crystal  space group  case  functional  result
monoclinic HfO₂  P2₁/c, No. 14  tungsten substituting for hafnium adjacent to an oxygen self-interstitial (W_Hf–Oᵢ)  hybrid DFT (HSE06)  binding energy Eb (positive if bound) for Fermi level at the host's own trapped hole's level -0.86 eV
SrBi₂Ta₂O₉ (110) [Cmc2₁]/PdF₄ (110) [Fdd2] stack  -  -  r2SCAN+rVV10  dipole potential step across the interface -2.42 eV